rev-vdW-DF2 gives Sr2TiNbO6 in P4/mmm (-3% biaxial strain in the (001) plane, other dimensions held) a density of states within about 0.2 eV of the Fermi level of 0.183 states/eV per atom.
PET-OMat-S (machine-learned potential) predicts that hcp Zn in P63/mmc (+1% uniaxial strain along [0001]) (remark: doubtful: it relaxed to a cell whose proportions differ from the given one's by over 8%) has a lowest optical phonon at the zone centre (negative if imaginary) of 62.37 cm⁻¹.